Computed values

CsBeBr3 (C2/m) / r2SCAN / theoretical density: 3.763 g/cc / average nearest-neighbor distance: 2.481 Å / unit cell dimension b: 9.565 Å / cell parameter along the c axis: 5.927 Å / mean nearest-neighbour (NN) separation for bromine: 2.181 Å